First-principles data

At the optB88-vdW level, WMoP2Br2 [P-6m2] (P = 0.5 GPa) shows a density of states within about 0.2 eV of the Fermi level of 0.988 states/eV per atom. According to GGA-PBEsol, Sn2P [I41/amd] ((001)-plane biaxial strain: +1.5%) has a density of states within about 0.2 eV of the Fermi level of 0.390 states/eV per atom, an energy relative to the unstrained cell of 3.622 meV/atom and a mean in-plane stress, positive in tension of 1.808 GPa.